{"compound": "C₂Nb₄SnZn(112̄0) surface", "space_group": "P6̄m2, #187", "system": "6.3 Å film", "method": "r2SCAN+D3(BJ)", "density of states within about 0.2 eV of the Fermi energy [states/eV per atom]": 0.663}
{"compound": "Co₅FeGa₄", "space_group": "P4/mmm, #123", "method": "PBEsol", "density of states within about 0.2 eV of the Fermi energy [states/eV per atom]": 0.534, "degree of spin polarisation around EF [%]": 12.05, "modulus of rigidity (Hill average) [GPa]": 82.61, "Young's modulus E in the Hill approximation [GPa]": 218.0, "elastic modulus C11 [GPa]": 263.2, "elastic modulus C12 [GPa]": 172.6}
{"compound": "Pd₄Ti₃", "space_group": "I4/mmm, #139", "method": "HSE06", "density of states within about 0.2 eV of the Fermi energy [states/eV per atom]": 0.604}
{"compound": "Pb₃Yb", "space_group": "Pm3̄m, #221", "method": "r²SCAN", "remark": "doubtful", "density of states within about 0.2 eV of the Fermi energy [states/eV per atom]": 0.419, "average vF [10⁵ m/s]": 4.778}